Simulation summary

According to r²SCAN, a (010) slab of Sc3As2S (Immm, No. 71) (10.7 Å film) has an E_surf of 0.68 J m⁻².
According to mBEEF, a (100) slab of Cu2SiS3 (Cmc21, No. 36) (5.4 Å film) (remark: doubtful: it includes the strain energy of another functional's geometry) has an E_surf of 0.16 J m⁻².
According to HSE06, a (110) slab of Heusler TaCo2Al (6.2 Å film) (remark: doubtful: it includes the strain energy of another functional's geometry) has an E_surf of 2.81 J m⁻².
At the HSE06 level, the (100) surface of BaMgY2O5 (Immm) (3.8 Å film) shows an E_surf of 1.05 J m⁻².
According to r²SCAN, a (100) slab of NaBH3 (P-1, No. 2) (14.3 Å film) (remark: doubtful: a missing or small moment may come from starting with too little spin, or none) has an E_surf of 1.23 J m⁻².
According to HSE06, a (11-20) slab of Hf-Au-Zn compound HfAuZn4 (P6/mmm, No. 191) (4.3 Å film) (remark: doubtful: it includes the strain energy of another functional's geometry) has an E_surf of 1.12 J m⁻².
At the PET-MAD-S 1.6 (machine-learned potential) level, a (100) slab of La2AlSi (lanthanum aluminum silicide) (P21/m, No. 11) (5.8 Å film) shows an E_surf of 1.10 J m⁻².
At the PBEsol level, a (100) slab of Pd-Ni compound Pd5Ni2 (I4/mmm, No. 139) (4.0 Å film) shows an E_surf of 2.11 J m⁻².
According to MACE-MPA-0 (machine-learned potential), a (101) slab of BaRuP (barium ruthenium phosphide) (P4/nmm, No. 129) (11.2 Å film) has an E_surf of 0.68 J m⁻².
At the PBEsol level, the (010) surface of LaLu2AlO6 (Pmn21) (11.1 Å film) shows an E_surf of 0.81 J m⁻².
At the r2SCAN+SOC level, the (001) surface of La2WN4 (Fddd) (9.8 Å film) (remark: doubtful: it includes the strain energy of another functional's geometry) shows an E_surf of 1.03 J m⁻².
According to WC, the (10-10) surface of NbAu2 (P6/mmm) (8.0 Å film) (remark: doubtful: it includes the strain energy of another functional's geometry) has an E_surf of 2.16 J m⁻².
At the PBEsol level, a (100) slab of HfWSi (hafnium tungsten silicide) (Pnma, No. 62) (3.4 Å film) shows an E_surf of 3.09 J m⁻².
According to r²SCAN, a (11-20) slab of Pt-Ag-Cu-Al compound PtAgCu5Al (R3m, No. 160) (10.4 Å film) has an E_surf of 1.41 J m⁻².
According to PET-OMat-S (machine-learned potential), a (001) slab of Ru-Ni compound Ru4Ni3 (C2/m, No. 12) (7.6 Å film) has an E_surf of 2.46 J m⁻².
At the WC level, a (100) slab of CrP (chromium phosphide) (I41md, No. 109) (10.5 Å film) (remark: doubtful: it includes the strain energy of another functional's geometry) shows an E_surf of 2.57 J m⁻².
At the MACE-MPA-0 (machine-learned potential) level, a (010) slab of LaCoC2 (lanthanum cobalt carbide) (Cc, No. 9) (10.8 Å film) shows an E_surf of 1.29 J m⁻².
According to OFR2, a (10-10) slab of Mg-Y-Ag-Zn compound Mg3Y3AgZn2 (P-62m, No. 189) (19.4 Å film) (remark: doubtful: it includes the strain energy of another functional's geometry) has an E_surf of 1.31 J m⁻².
According to PBEsol, the (110) surface of V2Se3 (P-1) (8.0 Å film) (remark: not the ground state) has an E_surf of 0.74 J m⁻².
At the WC level, the (110) surface of Heusler ScCu2Ga (Fm-3m) (10.8 Å film) (remark: doubtful: it includes the strain energy of another functional's geometry) shows an E_surf of 1.80 J m⁻².
At the HSE06 level, a (001) slab of Pb2O3 (lead oxide) (Pnma, No. 62) (8.8 Å film) shows an E_surf of 0.56 J m⁻².
According to WC, a (11-20) slab of Mg2PbS3 (magnesium lead sulfide) (P-3m1, No. 164) (9.5 Å film) (remark: doubtful: it includes the strain energy of another functional's geometry) has an E_surf of 0.88 J m⁻².
At the MACE-MPA-0 (machine-learned potential) level, a (10-10) slab of Pd6Cu2Ge (palladium copper germanide) (P-62m, No. 189) (18.8 Å film) shows an E_surf of 1.35 J m⁻².
According to LDA, a (11-20) slab of TaVB4 (tantalum vanadium boride) (P6/mmm, No. 191) (9.1 Å film) (remark: doubtful: it includes the strain energy of another functional's geometry) has an E_surf of 3.34 J m⁻².
According to r2SCAN+SOC, a (110) slab of Rb4HfTe4 (rubidium hafnium telluride) (I-42m, No. 121) (10.5 Å film) (remark: doubtful: it includes the strain energy of another functional's geometry) has an E_surf of 0.21 J m⁻².
According to PBEsol, the (010) surface of Pd2NiTe2 (Ibam) (11.3 Å film) has an E_surf of 0.28 J m⁻².
At the r²SCAN level, a (11-20) slab of Cd4SnS4Se (R3m, No. 160) (5.8 Å film) (remark: doubtful: the cell's symmetry or starting geometry may have kept it from a lower structure) shows an E_surf of 0.65 J m⁻².
At the r²SCAN level, the (001) surface of Hf2Ta2C3 (C2/m) (15.9 Å film) shows an E_surf of 2.53 J m⁻².
At the PBEsol level, a (010) slab of Cs4IrO4 (cesium iridium oxide) (C2/m, No. 12) (13.3 Å film) shows an E_surf of 0.44 J m⁻².
According to r²SCAN, a (110) slab of KSrRhH6 (potassium strontium rhodium hydride) (F-43m, No. 216) (10.8 Å film) has an E_surf of 0.44 J m⁻².
At the LDA level, a (010) slab of In3Al2NP4 (Cm, No. 8) (7.8 Å film) (remark: doubtful: it includes the strain energy of another functional's geometry) shows an E_surf of 0.90 J m⁻².
At the WC level, the (010) surface of Tl2Se5 (C2/m) (12.3 Å film) (remark: doubtful: it includes the strain energy of another functional's geometry) shows an E_surf of 0.19 J m⁻².